DFT results

HSE06 predicts that a zirconium-for-gallium substitution (Zr(Ga)) in GaP (spin magnetic moments of 1 and 2 μB in charge states 0 and -1, respectively) (remark: such values missed their lab check) has a Franck–Condon relaxation energy in charge state 0 after a vertical transition from charge state -1 of 0.07 eV, a mean number of phonons emitted (Huang–Rhys factor) on relaxing in charge state 0 from the charge -1 geometry of 3.0, a 1D effective phonon energy ħΩ, charge 0, 0/-1 CCD of 20 meV, a Franck–Condon relaxation energy in charge state -1 after a vertical transition from charge state 0 of 0.07 eV, a mean number of phonons emitted (Huang–Rhys factor) on relaxing in charge state -1 from the charge 0 geometry of 2.9 and a 1D effective phonon energy ħΩ, charge -1, 0/-1 CCD of 20 meV.
r2SCAN+rVV10//rev-vdW-DF2 predicts that the reaction Ir(EtCp)(cod)* + H* → Ir(cod)* + EtCpH* on Ir(100) (EtCpH: 1-ethylcyclopentadiene, cod: 1,5-cyclooctadiene) (remark: the same calculation in rev-vdW-DF2 missed its lab check; the path may rise further; only an estimate, as no saddle converged) has an ETS − EIS, with the reactants adsorbed separately as the initial state of 0.39 eV.
PBEsol on rescaled r2SCAN geometries gives a pair of substitutional Ag and S atoms on the Cu sublattice of Cu in #225 (108-site cell, d = 2.79 Å (sites 2.53 Å apart), no host neighbours in common) (remark: the same calculation in r2SCAN missed its lab check on indium's pairs in Cu and Ag) a pair binding energy (positive when binding is favorable) of 0.019 eV.
HSE06 on r2SCAN+rVV10 geometries gives wurtzite AlN with 16.7% Fe on the cation sublattice (zero pressure, single Al40Fe8N48 SQS realization, uniform (no nucleation or domain walls) switching through the layered hexagonal structure) (remark: not checked against measurements; an electronic state is unsure; a structure wasn't relaxed in its final electronic state) a ΔEsw (switching barrier) of 209.0 meV per formula unit.